22° asymmetric grain boundary (10 -9 -1 7)/(5 -11 6 7) containing C solute atoms in close-packed hexagonal Ru, lowest arrangement found, 1.69 solute atoms per nm² by RPBE (remark: not checked against measurements; the solute changed the boundary's structure) => Ē_seg per solute atom from the most stable bulk Ru site, negative if bound -1.49 eV